Simulation summary

Task: estimate the LDA result for Ga2NP [R3m] (-1.6% uniaxial strain along [0001]).
Answer: density of states within about 0.2 eV of the Fermi level 0.067 states/eV per atom, energy relative to the unstrained cell 2.678 meV/atom and uniaxial stress, positive in tension -3.697 GPa

Q: What does MACE-MPA-0 (machine-learned potential) give for rhombohedral Fe3 Ni4 Pt1 [R3̄m] (biaxial ε_∥ = +1.5%, (0001) plane)?
A: The energy relative to the unstrained cell is 5.728 meV/atom and the mean in-plane stress, positive in tension is 4.884 GPa.

Q: What does RPBE give for KNaTa2O6 [P4/mmm]?
A: The lowest optical phonon at the zone centre (negative if imaginary) is -89.00 cm⁻¹.

Task: estimate the SevenNet-l3i5 (machine-learned potential) result for δ1-MoN (remark: without LO-TO splitting).
Answer: top optical phonon 367 cm-1